{"compound": "OH-terminated amorphous HfO₂ (6.7 OH nm⁻²)", "system": "reaction HfCl4 → HfCl3* + Cl* at a full inhibitor layer of butyl(dimethylamino)dimethylsilane (bound by SiMe2(nBu)(NMe2) + H* → SiC6H15* + C2H7N; 2.5 per nm²), less one molecule per cell,, 10 Pa gas pressure, 1.19 nm² cell", "method": "transition-state theory on ωB97M-V//r2SCAN+rVV10", "remark": "not checked against measurements; an unconfirmed saddle; one patch of a glass that a learned potential made; with estimated vibrations", "log10 of the rate constant of the reaction from the adsorbed state in s⁻¹ (250 °C)": -2.7}
{"compound": "bare (100) face of TiN", "system": "bis(cyclopentadienyl)nickel adsorbed on a full inhibitor layer of aniline (bound by aniline → C6H6N* + ½ H2; 4.5 per nm²), less one molecule per cell,, 10 Pa gas pressure, 1.78 nm² cell", "method": "transition-state theory on r2SCAN+rVV10", "remark": "not checked against measurements; with estimated vibrations", "log10 of the equilibrium fractional coverage by the intact molecule, ignoring reactions (250 °C)": -6.9}
{"compound": "bare tungsten(110)", "system": "reaction HfCp2Cl2 → Hf(C5H5)2Cl* + Cl* (HfCp2Cl2 = dichlorobis(cyclopentadienyl)hafnium) at a full inhibitor layer of butanethiol (bound by BuSH → C4H9S* + ½ H2; 6.1 per nm²), less one molecule per cell,, 10 Pa gas pressure, 1.48 nm² cell", "method": "transition-state theory on rev-vdW-DF2//r2SCAN+rVV10", "remark": "not checked against measurements; a product has no bond to the surface, and might desorb; from a constrained structure, not a true saddle; its electronic state is in doubt; the product can fall back, so it assumes a further step that takes 1 s; the reference layer relaxed to a lower form; with estimated vibrations", "log10 of the net rate per site in s⁻¹, ignoring competing reactions (150 °C)": -22.6, "log10 of the net rate per site in s⁻¹, ignoring competing reactions (250 °C)": -21.2, "log10 of the net rate per site in s⁻¹, ignoring competing reactions (350 °C)": -20.1}
{"compound": "a-SiO₂ with a Si-CH₃ coverage of 4.1 nm⁻²", "system": "bis(ethylbenzene)molybdenum adsorbed, 10 Pa gas pressure, 1.45 nm² cell", "method": "transition-state theory on ωB97M-V//r2SCAN+rVV10", "remark": "not checked against measurements; one patch of a glass that a learned potential made; the slab may have a lower form", "log10 of the equilibrium fractional coverage by the intact molecule, ignoring reactions (250 °C)": -6.8}